Simulation summary

Crystal & Symmetry & Functional & Remark & Onset of direct absorption at 1 per μm [eV] & Theoretical onset above band gap [eV] & Onset of direct absorption at 10 per μm [eV] & Direct absorption at 589 nm [per μm] & Efficiency of an ideal solar cell 0.5 μm thick by direct absorption [%] \\
\hline
Cs2TeF6 & P-3m1 & r2SCAN shifted to the HSE06 gap & - & 5.21 & 0.09 & 5.27 & 0.00 & 0.0 \\
orthorhombic BaSr4S5 & Immm, No. 71 & r2SCAN+rVV10 shifted to the HSE06 gap & - & 3.66 & 0.33 & 3.95 & 0.00 & 0.9 \\
monoclinic Na17Al5O16 & Cm, No. 8 & r2SCAN shifted to the HSE06 gap & - & 4.49 & 0.37 & 5.30 & 0.00 & 0.0 \\
monoclinic NaEuP4O12 & P2_1/c, No. 14 & r2SCAN shifted to the HSE06 gap & - & 3.62 & 0.02 & 4.51 & 0.00 & 0.8 \\
trigonal BaTaAsO6 & P312, No. 149 & r2SCAN shifted to the HSE06 gap & - & 5.02 & 0.91 & 5.50 & 0.00 & 0.0 \\
orthorhombic NaHgPO4 & Cmcm, No. 63 & r2SCAN shifted to the HSE06 gap & - & 4.62 & 1.30 & 5.12 & 0.00 & 0.0 \\
C7H6K3N3O4PbS3 & P21/m & r2SCAN+rVV10 shifted to the HSE06 gap & - & 4.78 & 0.06 & 5.06 & 0.00 & 0.0 \\
Cs2Tl2CdF6 & C2/m & r2SCAN shifted to the HSE06 gap & - & 5.12 & 0.19 & 5.34 & 0.00 & 0.0 \\
triclinic MnVO(PO4) & P-1, No. 2 & r2SCAN+U shifted to the HSE06 gap & - & 3.15 & 0.05 & 3.97 & 0.00 & 1.7 \\
monoclinic Ca2NiTeO6 & P2_1/c, No. 14 & r2SCAN+U shifted to the HSE06 gap & - & 4.67 & 0.46 & 5.09 & 0.00 & 0.0 \\
monoclinic RbSr2NpO6 & P2_1/c, No. 14 & r2SCAN shifted to the HSE06 gap + spin-orbit coupling & - & 2.93 & 0.09 & 4.59 & 0.00 & 4.6 \\
rhombohedral SrTc2O8 & R-3, No. 148 & r2SCAN shifted to the HSE06 gap & - & 4.70 & 0.05 & 4.77 & 0.00 & 0.0 \\
orthorhombic MgTeO4 & Pnc2, No. 30 & r2SCAN shifted to the HSE06 gap & - & 3.60 & 0.27 & 5.14 & 0.00 & 0.9 \\
monoclinic Cs3K2NpO6 & C2/m, No. 12 & r2SCAN shifted to the HSE06 gap + spin-orbit coupling & - & 3.44 & 0.49 & 4.61 & 0.00 & 2.4 \\
triclinic KInPuCl5 & P-1, No. 2 & r2SCAN+rVV10 shifted to the HSE06 gap & - & 3.56 & 0.28 & 5.97 & 0.00 & 0.9 \\
tetragonal Fr3Pb2F7 & I4/mmm, No. 139 & r2SCAN shifted to the HSE06 gap & - & 4.26 & 0.02 & 5.23 & 0.00 & 0.0 \\
trigonal Ca3Cr2H12 & P-3m1, No. 164 & r2SCAN shifted to the HSE06 gap & - & 4.30 & 0.26 & 4.61 & 0.00 & 0.0 \\
trigonal HoFeTeO6 & P-31c, No. 163 & r2SCAN+U shifted to the HSE06 gap & 4f levels left out & 3.93 & 0.05 & 4.58 & 0.00 & 0.1 \\
triclinic C10H12ClNO & P-1, No. 2 & r2SCAN+rVV10 shifted to the HSE06 gap & - & 4.68 & 0.27 & 4.77 & 0.00 & 0.0 \\
tetragonal MgCrSi4O10 & P4/ncc, No. 130 & r2SCAN+U shifted to the HSE06 gap & - & 4.99 & 0.36 & 6.17 & 0.00 & 0.0 \\
monoclinic C8H16CuF6N4O4V & P2/c, No. 13 & r2SCAN+rVV10 shifted to the HSE06 gap & - & 4.11 & 0.82 & 4.16 & 0.00 & 0.1 \\
orthorhombic CoSO4 & Pmn2_1, No. 31 & r2SCAN+U shifted to the HSE06 gap & - & 5.07 & 0.36 & 5.65 & 0.00 & 0.0 \\
monoclinic Na2Cr2SnS6 & C2/m, No. 12 & r2SCAN shifted to the HSE06 gap & - & 2.81 & 0.23 & 3.01 & 0.00 & 6.4 \\
rhombohedral CsAcSeS & R3m, No. 160 & r2SCAN+rVV10 shifted to the HSE06 gap & - & 3.64 & 0.13 & 3.95 & 0.00 & 0.7 \\
rhombohedral Ba2BiSbO6 & - & r2SCAN shifted to the HSE06 gap & - & 3.98 & 1.11 & 3.99 & 0.00 & 0.0 \\
tetragonal AgGaGeO4 & I-4, No. 82 & r2SCAN shifted to the HSE06 gap & - & 3.49 & 0.58 & 5.26 & 0.00 & 1.2 \\
trigonal Pb2MnI6 & P-31m, No. 162 & r2SCAN+U+rVV10 shifted to the HSE06 gap & - & 3.56 & 0.32 & 3.76 & 0.00 & 1.1 \\
Ni(N2H4)3(NO3)2 & P-3c1 & r2SCAN+rVV10 shifted to the HSE06 gap & - & 4.43 & 0.04 & 4.50 & 0.00 & 0.0 \\
tetragonal CsNpF8 & P4/nmm, No. 129 & r2SCAN shifted to the HSE06 gap & - & 3.45 & 0.01 & 3.50 & 0.00 & 1.5 \\
CdIn2TiO6 & R3 & r2SCAN shifted to the HSE06 gap & - & 3.87 & 0.29 & 4.45 & 0.00 & 0.1 \\
triclinic C10H8N2O3S & P-1, No. 2 & r2SCAN+rVV10 shifted to the HSE06 gap & - & 3.79 & 0.04 & 3.94 & 0.00 & 0.3 \\
triclinic CoSb2F12 & P-1, No. 2 & r2SCAN+U+rVV10 shifted to the HSE06 gap & - & 5.71 & 1.10 & 6.70 & 0.00 & 0.0 \\